Simulation summary

DFT-PBEsol predicts that dugganite-type Mn3Pb3P2TeO14 (remark: not the ground state) has a largest spin moment on one atom of 4.055 μB.
DFT-HSE06 gives the (100) surface of BaCuCoF6 (C2) (8.4 Å film) (remark: doubtful) a largest spin moment on one atom of 2.759 μB.
DFT-r2SCAN gives a (0 1 0)-oriented surface of NiV2O6 (nickel vanadium oxide) (Amm2) (8.0 Å film) a largest spin moment on one atom of 1.652 μB.
r²SCAN+rVV10 gives cryolite-type FeNa3F6 a largest spin moment on one atom of 4.169 μB.